ωB97M(2) with measured sublimation enthalpies predicts that the reaction 1/2 [RuF5]2(g) + 5/2 CH3CH2OH(g) → Ru(s) + 5/2 CH3CHO(g) + 5 HF(g) (remark: the same calculation in ωB97M-V missed its lab check) has an enthalpy change of the reaction at 298 K of -2.65 eV.
ωB97M-V with measured sublimation enthalpies gives the reaction RhCl(CO)2(g) → Rh(s) + 1/2 Cl2(g) + 2 CO(g) (remark: this method missed its lab check) an enthalpy change of the reaction at 298 K of 0.20 eV.